Calculated properties

When RP-structured Ca3Ti2O7 ((001) film at +2% biaxial strain, space group Cmc21, the ideal Ruddlesden-Popper cell's axes a ≤ b, single domain at 0 K and fixed strain) is calculated with DFT-PBEsol (remark: the same calculation in r2SCAN+rVV10 missed its lab check; the cell is polar, so this may be a frozen ferroelectric's response), the large-signal εr (E ⊥ film plane, ±1 MV/cm) is 23.2, the induced polarization along the film normal at E = 1 MV/cm is 1.97 μC/cm2 and the stored energy density U (E = 1 MV/cm, out of plane) is 0.99 J/cm³.
When an O atom (bonded to 1 Si at 1.59 Å and 1 Al at 1.78 Å with an angle of 132°; 2.7 Å from the defect's centre; 1.3 Å into the amorphous SiO2 from the interface) at an O vacancy (charge 0; 1.2 Å into the amorphous Al2O3 from the interface) in a stack of bilayer of a-Al2O3 on top of a-SiO2 is calculated with PBEsol ΔSCF on HSE06 geometries (remark: atoms' shifts narrowly missed their lab check; one small model of the interface; includes this model's interface dipole), the O 1s binding energy shift relative to the average inside the defect-free amorphous Al2O3 is -1.04 eV, the O 1s core-level shift in the initial-state approximation, relative to the average for atoms inside the amorphous Al2O3 in the absence of the defect is -0.99 eV and the final-state contribution to the O 1s core-level shift relative to the mean line inside defect-free amorphous Al2O3 is -0.05 eV.
We ran r²SCAN with semicore states on a Ga atom (bonded to 4 O at 1.83 to 1.93 Å) in a-In–Ga–Zn–O with cation ratio In:Ga:Zn = 1:3:2 (quenched structure 2, no defects) (remark: such values missed their lab check; a learned potential made the glass) and found that its gallium-71 quadrupolar coupling C_Q is 18.7 MHz.
When the reaction N-SiH2(NHtBu)* + NH3 → N-SiH2(NH2)* + tBuNH2 (co-reactant's ligand exchange; following N-H* + SiH2(NHtBu)2 → N-SiH2(NHtBu)* + tBuNH2; the grafted Si is bonded to one NH of the surface) on β-Si3N4(0001) bearing 6.0 NH2 groups and 6.0 NH groups per nm² (1.50 nm² surface cell) is calculated with transition-state theory on r²SCAN+rVV10 (remark: this method missed its lab check on barriers), the base-10 logarithm of the rate constant (s⁻¹) at 300 °C, with the adsorbed state as the initial state is -0.2 and the base-10 logarithm of the rate constant (s⁻¹) at 400 °C, with the adsorbed state as the initial state is 1.5.
When Mg(EtCp)2 adsorbed on α-cristobalite SiO2(101) with 4.9 single silanols per nm² (non-dissociative adsorption, θ = 0.61 nm⁻²) is calculated with r²SCAN+rVV10, the net atoms-in-molecules (Bader) charge on the adsorbate is 0.07 e and the E_vac(after adsorption) − E_vac(before adsorption) is 0.18 eV.
We ran ωB97X-D3(BJ) on gaseous GaBrI⁺ (singlet, cation of: bromoiodogallium) and found that its ZPVE is 0.052 eV.
When Zn-doped polar orthorhombic ZrO2 (Pca2₁) with Zn on 3.12% of cation sites and charge-compensating vacancies on 1.56% of O sites (biaxially strained (-2%) (001) film, one Zr31ZnO63 special quasi-random supercell, monodomain state, direction 1 the long axis and direction 3 the polar axis, with P measured from fluorite) is calculated with r²SCAN+rVV10 (remark: functionals disagree widely), the clamped-ion piezoelectric constant e33 is 0.65 C/m2 and the e33^int is -1.53 C/m2.
We ran ωB97M-V with measured sublimation enthalpies and rev-vdW-DF2's formation energy of the solid on the reaction Ni(acac)2(g) + SiH2Cl2(g) → NiSi(s) + 3 C2H2(g) + 4 CO(g) + 4 H2(g) + 2 HCl(g) (acac: acetylacetonate) (remark: this method missed its lab check) and found that its ΔH_298K for the reaction is 10.93 eV.
We ran DFT-PBEsol on P21/c-Hf0.25Zr0.75O2 (zero external stress, random alloy modelled by one Zr24Hf8O64 SQS) (remark: not checked against measurements) and found that its average high-frequency dielectric constant ε∞ is 5.22.
We ran ωB97M-V//r²SCAN+rVV10 on SF6 adsorption on OH- and H-covered Si(100)-2×1, one OH and one H per dimer, all OH on the same side of the row (coverage 0.85 per nm², reacted: split into SF4 (unbound) and 2 × F (on Si), 2 S-F bonds opened) (remark: not checked against measurements; other products may be lower) and found that its adsorption energy of the reacted state relative to the gas-phase molecule (negative if exothermic) is -4.16 eV.
When a freestanding anatase-phase (I41/amd) TiO2 nanosheet with (110) faces and 6 cation layers (before adsorption) is calculated with r²SCAN+rVV10 (remark: not checked against measurements; the k-mesh can miss a band edge), the Eea relative to the bulk conduction-band edge (mean of both sides) is 4.64 eV.
We ran CCSD(T)//ωB97X-D3(BJ) on the gas-phase dissociative electron attachment e⁻ + ZrMeCl → ZrCl⁻ + CH3 (remark: not checked against measurements; a ground state's spin is unsure) and found that its thermodynamic energy threshold E_thr at 0 K is 1.88 eV.
We ran DFT-HSE06 on the point defect V_O in ZrSiO4 (#141) (charge -1, spin 1/2, about Cs symmetry, nucleus: O with 1 Si at 1.63 Å and 2 Zr at 2.14 to 2.26 Å, 3.98 Å from the atom with the most spin, mean of 2 alike) and found that its Fermi contact hyperfine coupling a_iso of ¹⁷O is -5.81 MHz, its anisotropic part b of the ¹⁷O hyperfine interaction (A∥ = a_iso + 2b) is -0.71 MHz, its local spin population from Voronoi analysis is 0.011 electrons, its s-orbital spin population in the atom's PAW sphere is 0.001 electrons and its site-projected net spin of p character (PAW sphere) is 0.002 electrons.
When one NH3 molecule in a-BN (sp²) (deepest energy well in a single cell, centered 2.03 Å from the closest atom of the undisturbed matrix, with a closest contact of 1.53 Å between N and B) is calculated with r²SCAN+rVV10 (remark: not checked against measurements; the glass is a bond-switching model; bonds of the glass change; for the intact gas, which may also react with the glass), the dissolution energy (referenced to the free gas, negative if favorable) is -2.88 eV and the ZPE correction to the solution energy is 0.18 eV.
We ran DFT-HSE06 on the point defect Re_Ga in ZnGaInO4 (#10) (ordered cations, ground-state configuration in each charge state) (remark: not checked against measurements) and found that its relaxation volume of the defect with charge +4, electron chemical potential at the VBM is 24.0 Å3, its relaxation volume ΔV_rel of the +4 charge state, Fermi energy at the conduction band edge is 38.7 Å3, its dΔE_f/dε for (001) in-plane biaxial strain (positive in tension), q = +4, εF = 0 at the VBM is 78 meV/% and its slope of defect formation energy vs. tensile strain, uniaxial stress along [100], charge +4, Fermi level at the valence band edge is -19 meV/%.
When the reaction Si2H6(g) → SiH3* + SiH3* (dissociative adsorption; SiH3 goes to the Ge atom and SiH3 to the Si atom) at two bonded surface atoms (bare Si and bare Ge) on hydrogen-passivated silicon (110) surface outside the reaction site (1.25 nm² surface cell) is calculated with transition-state theory on HSE06-D3(BJ)//r²SCAN+rVV10 with a CCSD(T) cluster correction (remark: r2SCAN+rVV10 missed its lab check on barriers), the base-10 logarithm of the rate constant (s⁻¹) at 800 °C, with the adsorbed state as the initial state is 8.8 and the base-10 logarithm of the rate constant (s⁻¹) at 1000 °C, with the adsorbed state as the initial state is 9.3.